{"compound": "amorphous GeS2", "system": "reaction S-S + HF → S-F + H-S of one molecule with one S-S bond, at one 2.02 Å bond picked for a low product and as typical, with the attacked S bonded to 1 S and 1 Ge, and the leaving S to 1 S and 1 Ge at an angle of 105° to the bond", "method": "PBE0-D3(BJ) on r2SCAN+rVV10 geometries", "remark": "the same calculation in r2SCAN+rVV10 missed its lab check on reaction energies; a learned potential made the glass", "reaction energy (from the free gas and the empty glass, negative if favourable) [eV]": 1.01}
{"compound": "gaseous Ni(PMe3)", "system": "name: (trimethylphosphine)nickel", "method": "binary-encounter-Bethe (BEB) theory on Hartree-Fock orbitals with an ωB97M-V threshold", "remark": "not checked against measurements; its ionization threshold is unsure; Hartree-Fock's electronic state may differ from DFT's; a ground state's spin is unsure", "peak total electron-impact ionization cross section [Å²]": 15.0, "electron energy at the peak of the ionization cross section [eV]": 80}
{"compound": "amorphous Ga2O3", "system": "Ga atom (bonded to 5 O; 3.88 Å from the defect) at an O vacancy (charge +2; the missing O was bonded to 3 Ga; nearest metals Ga at 2.2 Å, Ga at 2.3 Å, Ga at 2.7 Å, Ga at 3.3 Å and Ga at 3.8 Å)", "method": "r²SCAN", "remark": "not checked against measurements; a learned potential made the glass; without the cell's charged background, about 0.2 eV higher per unit of positive charge; with the core hole its sign may differ", "initial-state Ga 1s binding-energy shift (relative to its element's mean in the defect-free film) [eV]": 0.21, "initial-state Ga 1s binding-energy shift (relative to the same atom without the defect) [eV]": 0.47}
{"compound": "free-standing HfO2 slab (parent phase: tetragonal P42/nmc, orientation: (001), cation layers: 4)", "system": "hkl in the 3.6 × 3.6 × 5.2 Å cell setting, 2 H2O/25 Å² adsorbed on each face", "method": "r2SCAN+rVV10", "remark": "not checked against measurements; the film left that phase as it relaxed, and what it became depends on the search; sensitive to the arrangement of H", "magnitude of the difference between its faces' vacuum levels [eV]": 0.00}
{"compound": "one additional O atom incorporated in an amorphous Ti37Al27C36 matrix", "system": "ensemble average over cells", "method": "r2SCAN on a learned potential's geometries", "remark": "a learned potential made the glass; too high, as those sites weren't relaxed in DFT", "median energy of its other sites above the most stable [eV]": 2.25}
{"compound": "gas-phase reaction AsH2(NiPr2) → AsH2 + NiPr2", "method": "a collision-limit estimate on CCSD(T)//PBE0-D3(BJ)", "remark": "not checked against measurements", "log10 of an upper bound on the high-pressure rate constant in s⁻¹ (200 °C)": -4.6, "log10 of an upper bound on the high-pressure rate constant in s⁻¹ (300 °C)": -0.5, "log10 of an upper bound on the high-pressure rate constant in s⁻¹ (400 °C)": 2.4}
{"compound": "Hf0.5Zr0.5O2 in the polar orthorhombic Pca2_1 structure with Mo replacing 12.5% of the cations and 6.25% of the cation sites left empty for charge compensation", "system": "zero stress, single Zr14Hf12Mo4O64 SQS, homogeneous polarization switching via the tetragonal phase", "method": "HSE06 on r2SCAN+rVV10 geometries", "remark": "not checked against measurements; the tetragonal structure is distorted", "switching barrier [meV per formula unit]": 78.4}
{"compound": "bare W(110) surface", "system": "ordered monolayer of the phosphonic acid C8H19O3P (R-PO(OH)2 → RPO3H* + ½ H2, R = octyl)", "method": "r2SCAN+rVV10 on rev-vdW-DF2 geometries", "remark": "not checked against measurements; a small difference, which magnifies errors", "reaction energy per added molecule (on going from 3.54 to 4.04 per nm², negative if favourable) [eV]": -4.0, "reaction energy per added molecule (on going from 4.04 to 4.72 per nm², negative if favourable) [eV]": -4.6}
{"compound": "AbC/AcB structure of antiparallel (AP) bilayer PtSe2", "system": "biaxial strain ε = -2%, site order: bottom to top, uppercase = anion", "method": "rev-vdW-DF2 with spin-orbit coupling", "remark": "not checked against measurements", "valence band maximum relative to the vacuum above (at 0.24 of the way from Γ to K) [eV]": -5.155, "share of the valence band maximum on layer 1 from the bottom [%]": 55, "share of the valence band maximum on layer 2 from the bottom [%]": 45, "conduction band minimum relative to the vacuum above (at 0.75 of the way from Γ to K) [eV]": -4.669, "share of the conduction band minimum on layer 1 from the bottom [%]": 36, "share of the conduction band minimum on layer 2 from the bottom [%]": 64}
{"compound": "cubic diindium trioxide", "system": "Au_i migration, path: the lowest for long-range travel, charge +1", "method": "PBEsol", "remark": "not checked against measurements", "lowest principal value of the saddle's elastic dipole less the ground state's orientation average (positive if it expands the crystal) [eV]": -2.1, "middle principal value of the saddle's elastic dipole less the ground state's orientation average (positive if it expands the crystal) [eV]": 4.9, "highest principal value of the saddle's elastic dipole less the ground state's orientation average (positive if it expands the crystal) [eV]": 10.2}
{"compound": "elementary step SiClCH3* + * → CH3* + SiCl* on tetragonal WSi2(112) with Si termination", "method": "rev-vdW-DF2", "remark": "this method missed its lab check; the surface itself rearranges; a much lower path may exist", "activation barrier from the adsorbed reactant [eV]": 1.24}
{"compound": "elemental silicon (Si)", "system": "substitutional Bi complexed with the N interstitial, charge +2, Cs symmetry, local vibrational mode: the highest of 3", "method": "r²SCAN", "share of the mode's kinetic energy (on the defect's N)": 0.76, "share of the mode's kinetic energy (on a Si 1.71 Å from the defect's N)": 0.14, "share of the mode's kinetic energy (on a Si 1.74 Å from the defect's N)": 0.05, "share of the mode's kinetic energy (on a Si 1.78 Å from the defect's N)": 0.05, "angle of the motion from a ⟨111⟩ direction (for the defect's N) [degrees]": 2}
{"compound": "H-covered Ru(0001) (1 ML, fcc sites)", "system": "reaction HfCp(NMe2)3 → Hf(NMe2)3* + C5H5* (HfCp(NMe2)3 = (cyclopentadienyl)tris(dimethylamido)hafnium), 1.01 nm² of surface per supercell", "method": "optB88-vdW//r2SCAN+rVV10", "remark": "not checked against measurements", "reaction energy (from the separated reactants to the adsorbed products, with the surface annealed) [eV]": -0.23}
{"compound": "B2 RuAl", "space_group": "Pm-3m", "system": "averaged over orientations, single crystal with fully diffuse surfaces", "method": "PBEsol + a Boltzmann size-effect model", "remark": "not checked against measurements; its bulk resistivity comes from a calculation that missed its lab check", "thin-film resistivity at 295 K (5 nm thick) [μΩ cm]": 12.0, "thin-film resistivity at 295 K (10 nm thick) [μΩ cm]": 9.23, "thin-film resistivity at 295 K (20 nm thick) [μΩ cm]": 7.78, "thin-film resistivity at 295 K (50 nm thick) [μΩ cm]": 6.94}
{"compound": "orthorhombic La1 Re2 Si2", "space_group": "No. 74", "system": "crystal structure from r²SCAN, cell edges a, b, c in order of increasing length", "method": "HSE06", "product ρλ of resistivity and mean free path (constant mean free path, along a) [×10⁻¹⁶ Ω m²]": 20.9, "product ρλ of resistivity and mean free path (constant mean free path, along b) [×10⁻¹⁶ Ω m²]": 29.7, "product ρλ of resistivity and mean free path (constant mean free path, along c) [×10⁻¹⁶ Ω m²]": 131, "product ρλ of resistivity and mean free path (constant mean free path, from the conductivity's mean over directions) [×10⁻¹⁶ Ω m²]": 33.7}
{"compound": "a-Ga-Zn-O (cation ratio Ga:Zn = 1:2)", "system": "Ga atom (bonded to 4 O at 1.83 to 1.88 Å) (the 2nd highest in coupling of 3 such), pristine, quenched model 2", "method": "LAK on r2SCAN geometries", "remark": "such values missed their lab check; a learned potential made the glass; the sign means little, as η is near 1", "quadrupole coupling C_Q of ⁷¹Ga [MHz]": 13.1}
{"compound": "reaction MoHCp2* → MoCp2* + H* on Si-terminated tetragonal MoSi2(112)", "method": "harmonic transition-state theory on rev-vdW-DF2", "remark": "this method missed its lab check on barriers", "log10 of the forward rate constant in s⁻¹ (200 °C)": 10.4, "log10 of the forward rate constant in s⁻¹ (300 °C)": 11.0, "log10 of the forward rate constant in s⁻¹ (400 °C)": 11.5, "log10 of the backward rate constant in s⁻¹ (300 °C, per site at unit coverages)": 7.2}
{"compound": "one added water molecule (whole or as two hydroxyls) in amorphous In-Zn oxide (In:Zn = 2:1)", "system": "at a site beside a void where it rests at charge 0 as two hydroxyls, with O bonded to Zn at 1.99 Å, In at 2.29 Å, In at 2.33 Å, and O bonded to Zn at 1.94 Å, Zn at 2.06 Å, In at 2.37 Å", "method": "r²SCAN", "remark": "a learned potential made the glass; not checked against measurements, and a related check on crystals missed; one site in one model; includes a lasting rearrangement of the glass", "energy as two hydroxyls less that as the whole molecule [eV]": -0.81}
{"compound": "hexagonal cobalt metal (Co)", "space_group": "No. 194", "system": "N interstitial, FM, lowest-energy site, N coordinated by 6 Co", "method": "RPBE", "remark": "rough, from a coarse k-mesh", "relaxation volume [Å³]": 6.8}
{"compound": "amorphous InGaZnO4 quenched at 270 K/ps", "system": "Ga atom (bonded to 5 O; 3.49 Å from the defect) at interstitial H (charge -1; as H on metal; nearest metals Ga at 1.6 Å, Zn at 3.0 Å, In at 3.0 Å, Zn at 3.1 Å and Ga at 3.2 Å)", "method": "HSE06 on r2SCAN geometries", "remark": "such values missed their lab check; a learned potential made the glass; usually not the lowest form at this charge; includes a lasting rearrangement of the glass", "quadrupole coupling C_Q of ⁷¹Ga [MHz]": -10.6}
{"compound": "a-In-Ga-O (cation ratio In:Ga = 1:1)", "system": "In atom (bonded to 5 O; 2.69 Å from the defect) at interstitial H (charge -1; as a hydroxyl; nearest metals Ga at 2.4 Å, Ga at 2.5 Å, In at 2.7 Å, In at 2.7 Å and Ga at 2.7 Å)", "method": "HSE06 on r2SCAN geometries", "remark": "such values missed their lab check, which had only other elements; a learned potential made the glass; metals trap two of the electrons, and in HSE06 such forms are almost never as stable as charge +1; includes a lasting rearrangement of the glass", "quadrupole coupling C_Q of ¹¹⁵In [MHz]": 261}
{"compound": "Zn_Mo defect in a free-standing 2H-MoS2 monolayer", "method": "r2SCAN+rVV10", "remark": "not checked against measurements", "formation energy when neutral (from hcp Zn and bcc Mo) [eV]": 5.42}
{"compound": "ZrO2:Pr (6.25 cat%) in the monoclinic P21/c phase with compensating V_O on 1.56% of sites", "system": "relaxed lattice parameters and positions (zero stress), one Zr30Pr2O63 SQS, no configurational averaging", "method": "r2SCAN+rVV10", "remark": "not checked against measurements", "shortest edge of the pseudocubic cell [Å]": 5.148, "middle edge of the pseudocubic cell [Å]": 5.267, "longest edge of the pseudocubic cell [Å]": 5.299}
{"compound": "fragmentation of gaseous AlH(SiH3) into AlH and SiH3⁻ upon electron capture", "method": "PBE0-D3(BJ)//ωB97X-D3(BJ)", "remark": "not checked against measurements", "thermochemical threshold energy at 0 K [eV]": 0.36}